{"formula": "calcite-type nitrate of soda", "case": "at 4 GPa", "xc": "PBEsol", "ΔV/V [%]": -10.36}
{"formula": "NaAuBr2", "sg": "No. 166", "case": "at 2 GPa", "xc": "r²SCAN", "ΔV/V [%]": -5.237}
{"formula": "PbHfO2S", "sg": "No. 123", "case": "at 3 GPa", "xc": "PBE", "ΔV/V [%]": -2.539}
{"formula": "CaRuO2Se", "sg": "No. 123", "case": "at 10 GPa", "xc": "PBE", "ΔV/V [%]": -8.162}
{"formula": "Ga2NP", "sg": "No. 160", "case": "at 6 GPa", "xc": "PBE", "ΔV/V [%]": -5.217}
{"formula": "InGaO3", "sg": "No. 140", "case": "at 12 GPa", "xc": "PBE", "ΔV/V [%]": -7.025}
{"formula": "Al2BN3", "sg": "No. 156", "case": "at 8 GPa", "xc": "r²SCAN", "ΔV/V [%]": -3.103}
{"formula": "ordered InSe0.5S0.5", "sg": "No. 186", "case": "at 4 GPa", "xc": "PBE+D3(BJ)", "ΔV/V [%]": -9.605}
{"formula": "KLiTa2O6", "sg": "R3", "case": "at 3 GPa", "xc": "PBEsol", "ΔV/V [%]": -3.358}
{"formula": "RuCoNiSi6", "sg": "I4mm", "case": "at 4.5 GPa", "xc": "PBEsol", "ΔV/V [%]": -2.369}
{"formula": "PbHgSSe", "sg": "R3m", "case": "at 4 GPa", "xc": "PBEsol", "ΔV/V [%]": -5.251}
{"formula": "ordered Sn0.0625Si0.4375Ge0.5", "sg": "No. 115", "case": "at 6 GPa", "xc": "PBEsol", "ΔV/V [%]": -6.454}
{"formula": "t-tellurium", "case": "at 4.5 GPa", "xc": "PBE+D3(BJ)", "ΔV/V [%]": -8.725}
{"formula": "Al4C2Ge", "sg": "No. 160", "case": "at 4 GPa", "xc": "PBE", "ΔV/V [%]": -3.839}
{"formula": "MnCo3Ni", "sg": "R3m", "case": "at 2 GPa", "xc": "PBEsol", "ΔV/V [%]": -0.829}
{"formula": "MoReTe4", "sg": "No. 187", "case": "at 3 GPa", "xc": "rVV10", "ΔV/V [%]": -6.532}
{"formula": "TiNb", "sg": "No. 166", "case": "at 2.5 GPa", "xc": "PBE", "ΔV/V [%]": -1.761}
{"formula": "TiTaCSi", "sg": "R3m", "case": "at 1.5 GPa", "xc": "PBE", "ΔV/V [%]": -0.821}
{"formula": "GeSi2N4", "sg": "No. 160", "case": "at 16 GPa", "xc": "r²SCAN", "ΔV/V [%]": -4.776}
{"formula": "ScBP2", "sg": "No. 164", "case": "at 7.5 GPa", "xc": "r²SCAN", "ΔV/V [%]": -5.935}
{"formula": "La2ScRuO6", "sg": "P4/mmm", "case": "at 3 GPa", "xc": "PBEsol", "ΔV/V [%]": -1.515}
{"formula": "Sb2S2Te", "sg": "No. 139", "case": "at 8 GPa", "xc": "PBEsol", "ΔV/V [%]": -9.971}
{"formula": "AlBP2", "sg": "No. 164", "case": "at 1 GPa", "xc": "PBE+D3(BJ)", "ΔV/V [%]": -1.045}
{"formula": "Sb2RuCoO6", "sg": "No. 99", "case": "at 1 GPa", "xc": "rev-vdW-DF2", "ΔV/V [%]": -3.234}